First-principles data

r²SCAN+rVV10 with HSE06 band edges run on rock-salt PbSe (space group Fm-3m), Mn on Pb's site, with the pure elements as reservoirs (remark: not checked against measurements) finished: E_form (EF at midgap) = -0.17 eV, favoured charge state with the Fermi energy at the middle of the band gap = 0.00 e